Simulation summary

| Formula | Symmetry | Case | Method | Result |
|---|---|---|---|---|
| marcasite-type ruthenium dinitride | - | $\mathrm{W_{Ru}}$, 1 of 8 replaced | LDA | density of states within about 0.4 eV of the Fermi level 0.413 states/eV per atom |
| AlCu$_6$Ge | P4/mmm, #123 | - | r2SCAN | density of states within about 0.4 eV of the Fermi level 0.287 states/eV per atom; energy of mixing from Cu3Ge and Cu3Al in the Pm-3m structure 5.735 meV/atom |